{"formula": "NiPd₂", "sg": "I4/mmm", "case": "neutral hydrogen interstitial (Hᵢ), 27-atom cell, Pd-rich", "xc": "r2SCAN+rVV10", "remark": "doubtful: the cells may be in different spin or electronic states, so their differences needn't come from the stated change", "E_f [eV]": -0.05}
{"formula": "HgCs₂F₅", "sg": "P4/mmm", "case": "indium-on-mercury substitution (InHg), 1 in 4", "xc": "DFT-PBEsol", "density of electronic states g(E) within roughly 0.4 eV on either side of the Fermi level [states/eV per atom]": 0.313}
{"formula": "Cu₃Zr", "sg": "C2/m", "case": "neutral copper antisite on the zirconium site (CuZr) (20-fold site), 36-atom cell", "xc": "vdW-DF-C09", "density of electronic states g(E) within roughly 0.4 eV on either side of the Fermi level [states/eV per atom]": 0.802}
{"formula": "HgCd₂Te₃(010) slab", "sg": "Imm2", "case": "13.8 Å film", "xc": "DFT-HSE06", "theoretical lowest direct bandgap [eV]": 1.493}
{"formula": "Ti₂Zr₂HfN₅(110) slab", "sg": "I4mm", "case": "8.9 Å film", "xc": "N12", "work function [eV]": 1.97}
{"formula": "AuPd₈Sr₃", "sg": "C2/m", "xc": "DFT-r2SCAN", "lattice parameter a [angstrom]": 9.510, "unit-cell parameter b [angstrom]": 5.491, "c-axis lattice parameter [angstrom]": 9.560}
{"formula": "HfGeSiN₄", "sg": "I2₁2₁2₁", "case": "antimony-on-silicon substitution (SbSi), 1 in 4", "xc": "DFT-r2SCAN", "energy of substitution [eV]": 6.12}
{"formula": "Al", "sg": "Fm3̄m", "case": "neutral oxygen interstitial (Oᵢ), 27-atom cell", "xc": "r2SCAN+rVV10", "remark": "doubtful: the k-mesh, or the interpolation on it, may be too coarse", "density of electronic states g(E) within roughly 0.4 eV on either side of the Fermi level [states/eV per atom]": 0.345}